Computed values

* B5AlN4P2 in R3, -0.5% biaxial strain in the (0001) plane: rSCAN mean atomic volume 8.8 Å3/atom
* Y₃In₄Al₂ in C2/m, no. 12: DFT-PBEsol mean atomic volume 22.8 Å3/atom